DFT results

compound  case  theory  remark  log10 k (s⁻¹) for barrier crossing from the adsorbed state, 100 °C  log10 k (s⁻¹) for barrier crossing from the adsorbed state, 200 °C  log10 k (s⁻¹) for barrier crossing from the adsorbed state, 300 °C  log10 k (s⁻¹) for barrier crossing from the adsorbed state, 400 °C
low-cristobalite SiO$_2$(101) with 4.9 single silanol groups per square nanometre  reaction O-Co(C5H5)* + iPrOH → O-Co(OiPr)* + CpH (co-reactant's ligand exchange; following O-H* + CoCp2 → O-Co(C5H5)* + CpH; the grafted Co is bonded to one O and one OH of the surface), cell cross-section 1.63 nm² parallel to the surface  transition-state theory on HSE06-D3(BJ)//r²SCAN+rVV10  r2SCAN+rVV10 missed its lab check on barriers; a second program differs on some of this step's energies; the products lie above the transition state; the reference surface isn't in its lowest form; the reference surface relaxed to a lower form  -1.0  1.7  3.5  4.8